Computed values

Q: What does DFT-HSE06 give for MoSr2O5 [C2]?
A: The mean distance from the Sr site to its 6 nearest neighbours is 2.527 Å.

Q: What does DFT-r2SCAN give for Sr2GeTe4 [P21/m]?
A: The mean distance from the Sr site to its 6 nearest neighbours is 3.413 Å.

Task: estimate the DFT-HSE06 result for V2CaSrO7 [C2].
Answer: mean distance from the Sr site to its 6 nearest neighbours 2.526 Å